Simulation summary

amorphous SiO2 with 4.1 OH per nm², band of the bend of OH bonded to Si (mixed with the Si-O stretch of OH bonded to Si; motion of the slab's own bonds; the highest in wavenumber of 3 such; one mode per cell) at the reacting site before the step O-H* + O-MoOCl3* → (O)2MoOCl2* + HCl (earlier: MoOCl4 binds at O-H and loses Cl as HCl), 1.5 nm² cell by rev-vdW-DF2 (remark: not checked against measurements; one small patch, and a learned potential made the glass) → infrared intensity per cell for polarization perpendicular to the surface 17 km/mol
otherwise hydrogen-terminated Si(110) surface, band of the Si-H stretch of SiH bonded to three Si (2 modes per cell) at the reacting site after the step SnH4(g) → SnH3* + H* (at two bonded surface atoms (bare Si and bare Si)), simulation cell of 1.3 nm² by rev-vdW-DF2 (remark: not checked against measurements; the product may have lower forms) → infrared intensity per cell for polarization perpendicular to the surface 14 km/mol